[a hydrogen-like model (on r²SCAN's band mass)] 2H-silicon carbide in P6₃mc, #186, phosphorus dopant on a silicon site (remark: a hydrogen-like estimate): EC − ED (HSE06) = 0.05 eV, HSE06 trap depth of the deepest defect level, relative to the nearest band edge = 0.05 eV
[the study of a defect in HSE06 (with r²SCAN's lattice and size correction)] YTa₃N₆ in P2₁/m, #11, molybdenum dopant on a tantalum site: EC − ED (HSE06) = 0.12 eV, HSE06 acceptor ionisation energy of the defect, measured from the top of the valence band = 1.22 eV, HSE06 trap depth of the deepest defect level, relative to the nearest band edge = 0.12 eV
[a hydrogen-like model (on r²SCAN's band mass)] Cd2OS in I-42d, Sc on Cd's site (remark: a hydrogen-like estimate): EC − ED (HSE06) = 0.01 eV, HSE06 trap depth of the deepest defect level, relative to the nearest band edge = 0.01 eV
[the study of a defect in HSE06 (in r²SCAN's lattice)] Ca₂Ge₇O₁₆ in P4̄b2, #117, molybdenum dopant on a calcium site: EC − ED (HSE06) = 0.03 eV, HSE06 trap depth of the deepest defect level, relative to the nearest band edge = 1.90 eV